Simulation summary

Crystal & Space group & System & Method & Remark & Result \\
\hline
ordered Hg₀.₅Zn₀.₅Se₀.₅Te₀.₅ & P3m1 & under biaxial strain of +3% in the (112̄0) plane & PET-OMat-S (machine-learned potential) & without LO-TO splitting & highest-frequency Γ mode without LO–TO splitting 174 cm^-1 \\
hafnium niobium titanium carbide (Hf₂NbTi₃C₆) & C2/m & under biaxial strain of -3.6% in the (001) plane & DFT-r2SCAN & - & maximum first-shell Ti–neighbour separation r_max 2.260 Å; lattice strain Δd/d0 of the (001) planes 1.845 % \\
ordered Hf₀.₇₅Zr₀.₂₅O₂ & Cmmm & at 5 gigapascals & DFT-r2SCAN & - & calculated minimum direct band gap 4.056 eV \\
Nb₂Ta₂CN₃ & Cm & ε_[100] = -1.5%, uniaxial & DFT-PBEsol & - & D(E) averaged from about 0.2 eV below to about 0.2 eV above EF 0.316 states/eV per atom \\
LiAuSn₂ intermetallic & P3̄m1 & ε_[0001] = -1.5%, uniaxial & DFT-PBEsol & - & cell volume per atom 21.7 A^3/atom \\
zirconium ditelluride & Pa3̄ & - & rVV10 & - & Hill shear modulus 22.31 GPa; polycrystalline Young's modulus (Hill) 59.84 GPa; relative energy (octahedral 1T polymorph taken as zero) 265.7 meV per atom; νH 0.341; longitudinal acoustic velocity (polycrystalline average) 3.882 km/s; transverse wave speed cT in a polycrystalline solid 1.907 km/s \\
ordered Na₀.₅Li₀.₅Ta₀.₅Nb₀.₅O₃ & C2 & under biaxial strain of -1% in the (100) plane & DFT-PBE & - & cell volume per atom 13.2 A^3/atom \\
Mg₂H₂O₃ & - & free-standing 2D crystal, isotropic in-plane strain of +3% & DFT-PBEsol & - & out-of-plane distance between the outermost atoms 6.375 Å; shortest O–neighbor distance in the first coordination shell 0.969 Å; maximum first-shell O–neighbour separation r_max 2.184 Å \\